DFT results

LAK on r2SCAN geometries run on a-InGaZnO4 (cooling rate 3 K/ps), O atom (bonded to 2 In and 2 Zn at 1.91 to 2.26 Å), non-defective cell, melt-quench realization 8 (remark: such values missed their lab check; a learned potential made the glass) finished: ¹⁷O quadrupole coupling constant (C_Q) = -1.76 MHz